Calculated properties

KCdICl$_{2}$ [Cmcm] was studied in HSE06, where its calculated VBM–CBM gap equals 3.66 eV. Sr$_{5}$Mg$_{19}$Ge$_{12}$ [P$\bar{6}$2m] was studied in HSE06, where its calculated VBM–CBM gap equals 0.00 eV.